Relaxed structures from a DFT study of Nb on Si's site at the C core of the Frank partial of vacancy type in SiC (P63mc)

They can include metastable forms and reference structures, such as a clean host or a free molecule. Learned potentials proposed many of the starting structures, and made any amorphous part.

The defect in the dipole's cell (C360NbSi359, charge -1), relaxed in r2SCAN:
720
Lattice="15.9459 -19.0004 0.0069 16.0182 19.0004 0.1043 0 0 12.3107" pbc="T T T"
C 15.937 -9.073 0.032
Si 19.472 -8.426 0.049
C 9.041 3.011 0.047
C 21.252 -8.981 0.051
C 14.194 -6.489 0.051
C 19.479 -6.538 0.072
Si 15.978 -5.927 0.069
Si 21.233 -5.859 0.074
C 16.025 -4.056 0.104
C 21.249 -3.993 0.094
C 10.705 -3.725 0.068
Si 17.787 -3.434 0.109
Si 12.532 -3.327 0.105
C 17.862 -1.561 0.148
Si 21.353 -0.913 0.149
Si 10.753 3.802 0.122
Si 21.248 3.985 0.145
Si 16.029 4.057 0.146
C 10.713 5.653 0.102
Si 7.126 5.782 0.057
C 21.277 5.844 0.106
C 16.012 5.93 0.118
Si 12.469 6.396 0.109
Si 17.771 6.568 0.112
C 7.129 7.685 0.058
C 12.477 8.271 0.091
C 17.77 8.459 0.089
Si 10.667 8.698 0.08
Si 15.994 9.079 0.088
C 12.646 -1.496 0.189
Si 16.118 -0.933 0.158
Si 10.912 -0.843 0.24
C 16.11 0.932 0.188
Si 9.072 1.147 0.21
Si 19.533 1.55 0.218
Si 14.369 1.552 0.2
C 14.292 3.414 0.152
C 19.491 3.419 0.152
C 10.947 0.943 0.28
C 21.27 0.916 0.301
Nb 6.776 0.389 1.182
C 25.259 0.46 1.347
C 7.995 -3.376 1.426
Si 4.47 -2.292 1.438
C 4.471 -0.391 1.382
Si 0.803 0.32 1.431
C 16.794 -16.753 1.476
C 18.627 -14.193 1.526
C 13.238 -14.041 1.504
Si 15.039 -13.491 1.517
C 15.046 -11.571 1.545
C 9.733 -11.108 1.521
Si 13.29 -10.827 1.539
C 7.946 -8.404 1.505
Si 11.515 -8.156 1.542
C 6.16 -5.702 1.485
Si 7.97 -5.262 1.471
C 2.63 -2.919 1.452
Si 24.226 -1.101 1.539
C 30.896 -0.307 1.542
Si 27.189 0.529 1.481
C 6.398 2.53 1.525
Si 2.684 2.877 1.481
Si 20.413 -13.495 1.554
C 20.404 -11.566 1.575
Si 18.61 -10.988 1.564
C 18.598 -9.088 1.582
C 13.268 -8.935 1.557
C 23.926 -8.73 1.599
Si 16.829 -8.453 1.578
Si 22.119 -8.294 1.596
C 16.842 -6.564 1.604
C 22.117 -6.427 1.61
C 11.52 -6.276 1.56
Si 18.607 -5.932 1.614
Si 13.335 -5.832 1.592
Si 23.865 -5.704 1.6
C 18.642 -4.059 1.641
C 13.39 -3.982 1.636
C 23.841 -3.884 1.598
Si 15.171 -3.414 1.647
Si 20.391 -3.401 1.641
Si 9.807 -3.044 1.617
Si 25.496 -2.973 1.592
C 29.111 -2.931 1.568
C 27.369 2.518 1.565
Si 29.194 3.023 1.579
Si 8.077 3.39 1.592
Si 23.879 3.795 1.577
C 8.061 5.287 1.609
C 23.935 5.64 1.589
Si 25.757 5.996 1.603
Si 9.792 6.133 1.635
Si 20.415 6.501 1.642
C 9.805 8.011 1.623
Si 7.987 8.393 1.602
C 15.127 8.425 1.632
C 20.418 8.381 1.622
Si 23.995 8.711 1.611
Si 13.334 8.95 1.627
Si 18.656 9.071 1.624
C 13.323 10.849 1.607
C 18.641 10.965 1.606
Si 11.514 11.308 1.6
Si 22.2 11.398 1.606
Si 16.859 11.631 1.604
C 11.498 13.222 1.589
C 16.84 13.549 1.584
Si 13.22 14.092 1.581
Si 18.638 14.168 1.581
Si 14.977 16.755 1.558
C 15.256 -1.548 1.693
C 20.483 -1.541 1.682
Si 13.52 -0.91 1.715
Si 18.722 -0.936 1.69
C 13.529 0.933 1.74
C 18.687 0.928 1.746
Si 16.947 1.562 1.724
C 11.674 3.338 1.684
C 16.893 3.438 1.689
C 22.093 3.355 1.688
Si 13.405 3.995 1.685
Si 18.639 4.053 1.687
C 13.376 5.849 1.655
C 18.641 5.927 1.655
Si 15.127 6.538 1.653
C 9.886 -1.214 1.805
Si 11.773 1.517 1.776
Si 22.165 1.511 1.879
C 8.618 -0.279 2.243
C 7.304 -0.804 2.809
Si 24.479 1.273 2.833
Si 3.588 0.285 2.908
C 14.047 -16.693 3.009
Si 15.885 -16.101 3.019
Si 12.387 -13.303 3.047
Si 8.848 -7.869 3.046
C 8.833 -5.979 3.031
Si 5.294 -4.986 3.017
C 5.315 -3.072 2.989
Si 7.147 -2.643 2.954
C 1.715 -0.327 2.968
C 28.061 -0.27 3.043
C 3.607 2.241 3.008
Si 5.421 2.971 3.047
C 15.92 -14.173 3.052
Si 17.721 -13.554 3.068
C 17.721 -11.632 3.097
C 12.387 -11.39 3.073
Si 15.946 -10.969 3.09
Si 21.266 -10.87 3.124
Si 10.64 -10.578 3.063
C 15.937 -9.073 3.11
C 21.252 -8.982 3.13
C 10.603 -8.691 3.074
Si 14.179 -8.368 3.102
Si 19.473 -8.427 3.127
Si 24.801 -8.03 3.14
C 14.195 -6.489 3.127
C 19.479 -6.539 3.149
C 24.801 -6.16 3.138
Si 15.978 -5.927 3.145
Si 10.658 -5.588 3.102
Si 26.523 -5.261 3.135
Si 22.988 -3.312 3.136
C 26.492 -3.332 3.129
Si 28.16 -2.331 3.102
C 23.151 -1.416 3.11
Si 29.967 0.354 3.077
C 24.7 3.089 3.095
Si 26.547 3.32 3.113
C 5.381 4.925 3.1
C 26.605 5.241 3.138
Si 7.127 5.774 3.138
Si 23.075 6.321 3.14
C 7.13 7.68 3.141
C 23.077 8.192 3.148
C 10.667 10.576 3.142
C 21.301 10.829 3.147
C 15.976 10.979 3.147
Si 14.178 11.556 3.142
Si 19.532 11.57 3.144
C 14.148 13.496 3.124
C 19.513 13.478 3.125
Si 15.931 14.187 3.12
C 15.903 16.114 3.1
Si 17.733 16.747 3.087
Si 21.234 -5.859 3.152
C 16.025 -4.056 3.179
C 21.25 -3.993 3.171
C 10.704 -3.729 3.152
Si 17.787 -3.434 3.185
Si 12.537 -3.339 3.18
C 17.862 -1.561 3.223
Si 16.118 -0.933 3.231
Si 21.353 -0.913 3.226
C 8.995 2.881 3.168
C 14.29 3.413 3.228
C 19.491 3.419 3.23
Si 10.732 3.758 3.213
Si 21.248 3.985 3.222
Si 16.028 4.056 3.223
C 10.696 5.621 3.183
C 21.276 5.844 3.184
C 16.011 5.93 3.197
Si 12.461 6.382 3.189
Si 17.771 6.568 3.191
C 12.473 8.262 3.17
C 17.77 8.459 3.168
Si 10.665 8.696 3.16
Si 21.321 8.944 3.158
Si 15.994 9.077 3.167
C 12.663 -1.511 3.256
Si 10.94 -0.877 3.297
C 11 0.913 3.344
C 16.108 0.932 3.26
Si 19.533 1.55 3.295
Si 14.366 1.552 3.266
C 21.271 0.916 3.378
Si 9.176 1.02 3.46
Si 6.32 0.158 4.316
C 4.474 -0.386 4.444
C 25.259 0.46 4.426
C 7.995 -3.386 4.522
C 2.619 -2.917 4.532
Si 4.448 -2.337 4.506
Si 0.795 0.319 4.508
Si 2.68 2.874 4.55
C 16.791 -16.754 4.553
C 18.624 -14.196 4.604
C 13.238 -14.041 4.581
Si 15.038 -13.491 4.594
Si 20.408 -13.493 4.636
C 15.046 -11.572 4.623
C 9.733 -11.109 4.599
Si 18.609 -10.988 4.643
Si 13.29 -10.827 4.616
C 13.269 -8.936 4.634
C 7.945 -8.405 4.585
Si 11.516 -8.157 4.62
C 11.522 -6.278 4.638
C 6.16 -5.704 4.563
Si 7.971 -5.267 4.562
C 29.11 -2.932 4.646
Si 24.225 -1.101 4.617
C 30.893 -0.308 4.621
Si 27.188 0.529 4.559
C 6.352 2.295 4.561
C 27.369 2.517 4.643
Si 14.975 16.754 4.635
C 20.4 -11.567 4.659
C 18.598 -9.088 4.66
C 23.927 -8.734 4.678
Si 16.83 -8.453 4.656
Si 22.12 -8.296 4.674
C 16.843 -6.564 4.68
C 22.117 -6.428 4.688
Si 18.607 -5.932 4.691
Si 13.338 -5.835 4.669
Si 23.866 -5.704 4.678
C 18.642 -4.06 4.717
C 13.394 -3.986 4.712
C 23.841 -3.885 4.676
Si 15.175 -3.417 4.723
Si 20.392 -3.401 4.718
Si 9.804 -3.027 4.691
Si 25.496 -2.972 4.67
Si 29.194 3.022 4.656
Si 8.04 3.312 4.689
Si 23.879 3.794 4.655
C 8.036 5.231 4.687
C 23.934 5.639 4.667
C 13.373 5.844 4.733
C 18.641 5.927 4.733
Si 25.757 5.996 4.681
Si 9.781 6.107 4.714
Si 15.126 6.536 4.731
Si 20.415 6.501 4.721
C 9.8 7.993 4.7
Si 7.985 8.388 4.68
C 15.125 8.423 4.71
C 20.418 8.381 4.702
Si 23.995 8.71 4.69
Si 13.332 8.946 4.705
Si 18.656 9.07 4.705
C 13.322 10.846 4.685
C 18.64 10.964 4.689
Si 11.514 11.306 4.679
Si 22.199 11.395 4.685
Si 16.858 11.629 4.683
C 11.498 13.221 4.667
C 16.838 13.549 4.664
Si 13.22 14.091 4.659
Si 18.635 14.161 4.658
C 15.264 -1.552 4.767
C 20.484 -1.541 4.758
Si 13.532 -0.916 4.788
Si 18.724 -0.936 4.766
C 13.548 0.927 4.815
C 18.687 0.928 4.822
Si 16.947 1.562 4.798
C 11.676 3.324 4.764
C 16.893 3.438 4.765
C 22.093 3.355 4.766
Si 13.406 3.991 4.762
Si 18.639 4.052 4.764
C 9.923 -1.187 4.877
Si 11.803 1.506 4.856
Si 22.164 1.511 4.957
C 8.743 -0.073 5.142
C 7.268 -0.571 5.718
Si 24.478 1.273 5.911
Si 7.179 -2.533 5.996
C 1.717 -0.33 6.042
Si 3.566 0.293 6.006
C 14.046 -16.694 6.087
Si 15.884 -16.101 6.097
C 15.919 -14.174 6.13
Si 17.719 -13.557 6.145
Si 12.387 -13.303 6.125
Si 10.64 -10.579 6.141
Si 8.85 -7.869 6.126
C 8.838 -5.978 6.11
Si 5.314 -4.964 6.093
C 5.343 -3.023 6.06
C 28.06 -0.27 6.121
C 3.593 2.232 6.086
Si 5.411 2.907 6.11
C 17.72 -11.635 6.174
C 12.387 -11.39 6.151
Si 15.946 -10.97 6.167
Si 21.266 -10.874 6.201
C 15.938 -9.074 6.188
C 21.254 -8.985 6.209
C 10.604 -8.692 6.152
Si 14.18 -8.369 6.18
Si 19.474 -8.428 6.205
Si 24.802 -8.031 6.217
C 14.197 -6.491 6.205
C 19.479 -6.54 6.227
C 24.802 -6.16 6.216
Si 15.98 -5.928 6.222
Si 21.234 -5.859 6.23
Si 10.662 -5.583 6.176
Si 26.523 -5.261 6.212
C 21.249 -3.993 6.249
C 10.709 -3.72 6.221
Si 22.988 -3.312 6.214
C 26.492 -3.332 6.207
Si 28.16 -2.331 6.18
C 23.15 -1.416 6.188
Si 29.966 0.354 6.156
C 24.7 3.089 6.173
Si 26.547 3.32 6.191
C 5.387 4.881 6.16
C 26.605 5.241 6.216
Si 7.122 5.755 6.213
Si 23.075 6.32 6.218
C 7.129 7.666 6.214
C 23.077 8.192 6.227
C 12.471 8.259 6.248
C 17.769 8.458 6.247
Si 10.662 8.689 6.237
Si 21.321 8.945 6.237
Si 15.993 9.077 6.245
C 10.666 10.572 6.218
C 21.303 10.832 6.227
C 15.976 10.98 6.226
Si 14.177 11.555 6.22
Si 19.539 11.578 6.222
C 14.148 13.495 6.202
C 19.527 13.495 6.203
Si 15.93 14.187 6.199
C 15.903 16.114 6.179
Si 17.729 16.745 6.17
C 16.028 -4.058 6.256
Si 17.79 -3.435 6.262
Si 12.545 -3.339 6.255
C 17.867 -1.563 6.299
C 12.684 -1.513 6.332
Si 16.125 -0.934 6.306
Si 21.352 -0.913 6.304
C 16.116 0.93 6.336
Si 14.378 1.551 6.345
C 8.99 2.873 6.26
C 14.292 3.411 6.305
C 19.491 3.418 6.307
Si 10.733 3.751 6.293
Si 21.248 3.984 6.3
Si 16.029 4.055 6.3
C 10.692 5.612 6.261
C 21.276 5.843 6.262
C 16.011 5.929 6.274
Si 12.459 6.379 6.267
Si 17.771 6.567 6.269
Si 10.97 -0.87 6.375
C 11.038 0.92 6.429
Si 19.531 1.549 6.372
C 21.269 0.915 6.456
Si 9.218 1.028 6.542
Si 6.355 0.22 7.379
C 4.494 -0.365 7.515
C 25.258 0.46 7.503
C 16.791 -16.755 7.633
C 6.169 -5.689 7.639
Si 7.976 -5.24 7.626
C 8.005 -3.335 7.574
C 2.631 -2.907 7.608
Si 4.463 -2.314 7.587
Si 0.798 0.32 7.591
Si 27.188 0.529 7.637
C 6.355 2.289 7.644
Si 2.676 2.872 7.635
C 18.624 -14.201 7.681
C 13.237 -14.041 7.659
Si 15.038 -13.491 7.673
Si 20.413 -13.516 7.707
C 15.045 -11.572 7.701
C 20.404 -11.581 7.731
C 9.733 -11.108 7.676
Si 18.61 -10.994 7.719
Si 13.29 -10.827 7.694
C 18.599 -9.091 7.737
C 13.27 -8.935 7.712
Si 16.83 -8.455 7.733
C 7.945 -8.404 7.662
Si 11.518 -8.157 7.696
C 11.525 -6.277 7.712
Si 13.341 -5.836 7.745
Si 25.495 -2.972 7.748
C 29.111 -2.931 7.724
Si 24.224 -1.101 7.695
C 30.896 -0.307 7.699
C 27.369 2.517 7.72
Si 29.194 3.023 7.735
Si 23.878 3.794 7.733
C 23.934 5.639 7.745
C 11.498 13.221 7.744
C 16.843 13.553 7.741
Si 13.22 14.092 7.737
Si 18.643 14.169 7.737
Si 14.976 16.755 7.715
C 23.927 -8.734 7.753
Si 22.12 -8.295 7.751
C 16.843 -6.565 7.759
C 22.117 -6.428 7.765
Si 18.607 -5.932 7.769
Si 23.866 -5.704 7.755
C 18.641 -4.059 7.796
C 13.4 -3.987 7.787
C 23.841 -3.884 7.753
Si 15.18 -3.417 7.8
Si 20.391 -3.401 7.796
Si 9.822 -3.019 7.763
C 15.278 -1.554 7.843
C 20.483 -1.541 7.837
Si 18.722 -0.937 7.846
Si 8.04 3.316 7.774
C 11.682 3.327 7.843
C 16.894 3.437 7.843
C 22.092 3.355 7.843
Si 13.41 3.993 7.84
Si 18.639 4.052 7.841
C 8.032 5.231 7.765
C 13.375 5.845 7.81
C 18.641 5.927 7.811
Si 25.757 5.996 7.759
Si 9.779 6.106 7.792
Si 15.127 6.537 7.809
Si 20.415 6.501 7.798
C 9.799 7.992 7.777
Si 7.984 8.387 7.753
C 15.125 8.424 7.788
C 20.418 8.382 7.779
Si 23.995 8.711 7.767
Si 13.332 8.945 7.783
Si 18.657 9.073 7.782
C 13.322 10.846 7.762
C 18.643 10.97 7.765
Si 11.514 11.306 7.755
Si 22.204 11.404 7.762
Si 16.861 11.632 7.76
C 9.955 -1.184 7.943
Si 13.552 -0.916 7.864
C 13.567 0.927 7.896
C 18.686 0.927 7.902
Si 11.829 1.512 7.939
Si 16.947 1.56 7.88
Si 22.163 1.51 8.034
C 8.762 -0.078 8.165
C 7.295 -0.571 8.744
Si 24.478 1.272 8.989
C 5.356 -3.012 9.135
Si 7.193 -2.521 9.069
C 1.728 -0.327 9.121
Si 3.584 0.298 9.094
C 14.047 -16.693 9.165
Si 15.885 -16.101 9.177
C 15.919 -14.174 9.207
Si 17.72 -13.557 9.224
Si 12.387 -13.302 9.203
C 12.387 -11.389 9.228
Si 15.946 -10.97 9.245
Si 10.64 -10.578 9.218
C 10.605 -8.689 9.228
Si 8.851 -7.865 9.198
C 8.841 -5.972 9.177
Si 10.667 -5.585 9.248
Si 5.321 -4.955 9.171
C 28.061 -0.27 9.198
Si 29.967 0.354 9.234
C 3.599 2.234 9.169
Si 5.418 2.904 9.201
C 5.39 4.88 9.24
C 17.72 -11.635 9.251
Si 21.264 -10.869 9.274
C 15.937 -9.073 9.265
C 21.252 -8.982 9.284
Si 14.18 -8.367 9.258
Si 19.472 -8.427 9.282
Si 24.801 -8.03 9.294
C 14.196 -6.489 9.285
C 19.479 -6.539 9.305
C 24.801 -6.16 9.293
Si 15.979 -5.927 9.302
Si 21.234 -5.859 9.307
Si 26.523 -5.261 9.289
C 16.026 -4.056 9.337
C 21.249 -3.993 9.327
C 10.721 -3.725 9.289
Si 17.788 -3.435 9.342
Si 12.554 -3.34 9.329
Si 22.987 -3.312 9.291
C 26.492 -3.332 9.284
Si 28.16 -2.33 9.258
C 23.15 -1.416 9.266
C 8.994 2.873 9.332
C 24.7 3.089 9.25
Si 26.547 3.32 9.269
C 26.605 5.241 9.294
C 10.693 5.615 9.338
Si 7.116 5.773 9.285
C 21.276 5.843 9.339
Si 23.075 6.321 9.296
Si 12.461 6.381 9.344
Si 17.772 6.568 9.346
C 7.126 7.678 9.286
C 23.077 8.193 9.304
C 12.471 8.261 9.325
C 17.77 8.46 9.324
Si 10.663 8.693 9.313
Si 21.322 8.948 9.313
Si 15.994 9.079 9.322
C 10.666 10.574 9.295
C 21.305 10.836 9.303
C 15.977 10.982 9.302
Si 14.178 11.557 9.296
Si 19.541 11.582 9.3
C 14.15 13.497 9.279
C 19.533 13.501 9.28
Si 15.934 14.189 9.277
C 15.908 16.117 9.257
Si 17.738 16.749 9.251
C 17.864 -1.562 9.382
C 12.71 -1.516 9.4
Si 11.01 -0.871 9.439
Si 16.12 -0.935 9.392
Si 21.352 -0.913 9.382
C 16.113 0.93 9.422
Si 14.374 1.55 9.434
C 14.296 3.411 9.383
C 19.491 3.419 9.385
Si 10.738 3.753 9.372
Si 21.248 3.984 9.378
Si 16.031 4.055 9.378
C 16.013 5.929 9.351
C 11.052 0.921 9.497
C 21.269 0.916 9.534
Si 19.531 1.549 9.451
Si 9.235 1.021 9.576
Si 6.382 0.203 10.48
C 8.026 -3.359 10.638
C 4.517 -0.368 10.597
C 25.259 0.46 10.581
C 16.794 -16.753 10.711
C 13.238 -14.041 10.737
C 7.947 -8.402 10.737
C 6.172 -5.687 10.716
Si 7.983 -5.249 10.698
C 2.638 -2.904 10.687
Si 4.475 -2.311 10.669
Si 0.802 0.321 10.671
Si 27.189 0.529 10.715
C 6.377 2.303 10.749
Si 2.684 2.874 10.721
C 18.626 -14.196 10.758
Si 15.038 -13.491 10.75
Si 20.41 -13.498 10.781
C 15.046 -11.571 10.778
C 20.403 -11.568 10.803
C 9.733 -11.107 10.753
Si 18.609 -10.989 10.795
Si 13.29 -10.827 10.772
C 18.597 -9.088 10.815
C 13.269 -8.935 10.789
C 23.926 -8.73 10.831
Si 16.829 -8.453 10.811
Si 22.118 -8.294 10.828
Si 11.516 -8.155 10.774
C 16.842 -6.564 10.837
C 22.117 -6.427 10.843
C 11.522 -6.275 10.791
Si 18.606 -5.932 10.847
Si 13.337 -5.831 10.827
Si 23.865 -5.704 10.833
C 23.841 -3.884 10.831
Si 9.84 -3.029 10.828
Si 25.495 -2.972 10.825
C 29.111 -2.931 10.801
Si 24.225 -1.101 10.772
C 30.896 -0.306 10.774
C 27.369 2.518 10.798
Si 29.194 3.023 10.812
Si 8.054 3.37 10.839
Si 23.878 3.795 10.81
C 8.028 5.271 10.828
C 23.935 5.64 10.823
Si 25.757 5.997 10.836
Si 7.984 8.392 10.831
Si 23.995 8.713 10.844
C 13.323 10.849 10.838
C 18.644 10.971 10.841
Si 11.514 11.308 10.832
Si 22.204 11.406 10.839
Si 16.862 11.634 10.838
C 11.498 13.222 10.821
C 16.845 13.555 10.819
Si 13.221 14.093 10.814
Si 18.646 14.173 10.816
Si 14.978 16.756 10.793
C 18.641 -4.059 10.875
C 13.392 -3.98 10.873
Si 15.174 -3.415 10.882
Si 20.391 -3.401 10.874
C 15.262 -1.55 10.931
C 20.483 -1.541 10.915
Si 18.722 -0.936 10.925
C 11.69 3.332 10.917
C 16.893 3.438 10.922
C 22.093 3.355 10.921
Si 13.414 3.994 10.916
Si 18.639 4.052 10.92
C 13.378 5.848 10.887
C 18.641 5.927 10.888
Si 9.784 6.122 10.868
Si 15.129 6.539 10.885
Si 20.415 6.502 10.875
C 9.8 8.004 10.852
C 15.127 8.425 10.864
C 20.418 8.382 10.855
Si 13.334 8.95 10.859
Si 18.657 9.074 10.858
C 10.011 -1.2 10.979
Si 13.527 -0.914 10.959
C 13.544 0.929 10.985
C 18.687 0.928 10.981
Si 11.796 1.512 11.036
Si 16.947 1.562 10.96
C 8.84 -0.142 11.137
Si 22.164 1.511 11.112
C 7.472 -0.66 11.723
Si 7.214 -2.553 12.132
Si 24.479 1.273 12.067
C 14.047 -16.693 12.242
C 5.364 -3.011 12.214
C 1.725 -0.324 12.192
Si 3.615 0.292 12.2
Si 15.886 -16.101 12.254
C 15.92 -14.173 12.285
Si 17.722 -13.555 12.301
Si 12.387 -13.302 12.28
C 17.722 -11.632 12.328
C 12.387 -11.389 12.306
Si 15.947 -10.969 12.322
Si 10.64 -10.578 12.296
C 10.604 -8.69 12.306
Si 14.179 -8.367 12.336
Si 8.849 -7.867 12.277
C 8.836 -5.977 12.258
Si 10.66 -5.585 12.33
Si 5.32 -4.952 12.25
Si 28.161 -2.33 12.335
C 23.151 -1.416 12.344
C 28.061 -0.27 12.276
Si 29.968 0.354 12.311
C 3.613 2.244 12.252
Si 5.427 2.957 12.286
C 24.7 3.089 12.328
Si 26.547 3.32 12.347
C 5.384 4.92 12.308
C 15.907 16.117 12.333
Si 17.74 16.752 12.33
Si 21.265 -10.868 12.353
Si 24.801 -8.029 12.372
C 24.801 -6.159 12.371
Si 26.523 -5.261 12.367
Si 22.988 -3.312 12.369
C 26.492 -3.332 12.361
C 26.605 5.242 12.371
Si 23.076 6.322 12.373
C 23.078 8.193 12.381
Si 21.322 8.946 12.39
C 10.667 10.578 12.372
C 21.304 10.833 12.378
C 15.976 10.981 12.379
Si 14.178 11.557 12.374
Si 19.541 11.581 12.377
C 14.149 13.497 12.356
C 19.533 13.5 12.358
Si 15.933 14.19 12.354
